Formula; Space group; Theory; Remark; Formation energy per atom [eV atom⁻¹]
Sr3FeRuO8; R3m; MS0; doubtful: it includes the strain energy of another functional's geometry; -2.05
Rh3Co4Ni; Pm; SOGGA; doubtful: it includes the strain energy of another functional's geometry; 0.08
SnBi3O7; C2221; OFR2; doubtful: it includes the strain energy of another functional's geometry; -1.32
SrAuGe3; I4mm; LDA; -; -0.48
IrCu4Al5; P4/mmm; r²SCAN+rVV10; -; -0.35
ordered Sc2SiTe0.25Se0.75; R-3m; r2SCAN; -; -1.26
NbMo3Se7Te; P3m1; LDA; doubtful: it includes the strain energy of another functional's geometry; -0.70
Cr4AgHgSe8; F-43m; optPBE-vdW; -; -0.43
Cd4HfSiO8; P2/m; r2SCAN; -; -2.10
ZrFeRhGa; F-43m; MACE-MPA-0 (machine-learned potential); -; -0.52
ordered Sn0.5Ge0.25Si0.25; R-3m; PET-OMat-S (machine-learned potential); -; 0.15
AgCoI4; C2; PBEsol; -; -0.26
Hf5Se4; I4/m; PBEsol+SOC; doubtful: it includes the strain energy of another functional's geometry; -1.02
Mg7Tl; P-6m2; vdW-DF2; -; 0.02
Ga5Al2Sb7; I-4m2; PBEsol; -; -0.11
Zr2TiSe3Te3; P3m1; r2SCAN; doubtful: it includes the strain energy of another functional's geometry; -1.24
RaCd2P2; P-3m1; PET-MAD-S 1.6 (machine-learned potential); -; -0.62
WSO6; Cmmm; r2SCAN; -; -1.29
Sn5C4O; Immm; HSE06; -; 0.89
Mo2CuCo5; Amm2; PBEsol; -; -0.01
ordered Hf0.5Ti0.5SiO4; P3; MACE-MPA-0 (machine-learned potential); -; -3.12
Au2AgSb; P4/mmm; LDA; -; 0.05
Ca3MgZn2N2As2; Pm; HSE06; -; -0.80
Hg6Cu; R-3m; AM05; -; 0.12
Ni3CuInBi; P3m1; PET-OMat-S (machine-learned potential); -; 0.10
TiZr2N; Immm; rMS-RPBEl; doubtful: it includes the strain energy of another functional's geometry; -0.90
Pt2Se3; R-3m; rVV10; -; -0.18
Sc6Co2Ru3; Immm; r2SCAN; -; -0.40
KSnH; P21/m; vdW-DF; -; -0.31
PtAu2InBi; P3m1; r²SCAN+rVV10; -; 0.03
MnCoLiAu6; Cm; r2SCAN; -; -0.17
PtCuGaMg; F-43m; RPA@r²SCAN; -; -0.50